1. SiO₂(101) (α-cristobalite, 4.9 single silanols/nm²), reaction O-InMe2* + H2O2 → O-InMe(OMe)* + H2O (oxidant's insertion; following O-H* + InMe3 → O-InMe2* + CH4; the grafted In is bonded to one O and one OH of the surface), periodic cell with a 1.63 nm² cross section: HSE06-D3(BJ)//r2SCAN+rVV10 with a CCSD(T) cluster correction (remark: not checked against measurements) adsorption energy before reaction (negative if bound) -0.84 eV